Calculated properties

1. Hf6C5As2 (space group R-3m): r²SCAN+rVV10 theoretical band gap Eg 0.00 eV
2. BaSr3Te2Se2 (space group R-3m): DFT-r2SCAN mean atomic volume 35.7 Å³ per atom
3. monoclinic InGaO3 (space group C2/m), (100) surface: DFT-r2SCAN VBM depth below vacuum 6.93 eV
4. V12WN3 (space group R-3): DFT-r2SCAN ρ_calc 7.22 g cm⁻³, energy relative to competing phases 49 meV atom⁻¹, atomization energy per atom 5.49 eV/atom, electronic density of states at the Fermi level N(EF) 0.73 per eV per atom
5. BaZrO3 (space group P63/mmc): the study of doping limits (r²SCAN, against HSE06's band edges) n-type dopability limit below the conduction-band minimum (CBM) 0.02 eV
6. Ca2AuN (space group R-3m): r²SCANh theoretical lowest direct bandgap 1.46 eV, theoretical Eg (with SOC) 1.34 eV, ρ_calc 5.99 g cm⁻³, energy relative to competing phases 15 meV atom⁻¹
7. BiScO4 (space group P2/c): r²SCAN+rVV10 ρ_calc 6.12 g cm⁻³, atomization energy per atom 5.16 eV/atom
8. Ti5Ta2Ir2C6 (space group R-3m): DFT-r2SCAN E_f -0.81 eV/atom
9. MgAl2S4 (space group P4_122): r²SCAN+rVV10 net magnetic moment μ 0.00 μB per atom
10. CuVMoTeO8 (space group P-1): DFT-r2SCAN ρ_calc 4.41 g cm⁻³, atomization energy per atom 4.99 eV/atom
11. Ta2IrAl3 (space group R-3m): DFT-r2SCAN √⟨v_F²⟩ 3.73 10⁵ m/s, a-axis plasma energy ħω_p 3.64 eV, plasma frequency along the b axis 3.64 eV, c-axis plasma energy ħω_p 3.80 eV
12. AcGe2(10-11) slab (space group P6/mmm): r²SCAN+rVV10 work function Φ 3.65 eV